Q: What does r2SCAN+rVV10 give for monoclinic WMoO5 in #14?
A: The magnetic moment is 0.00 μ_B/atom.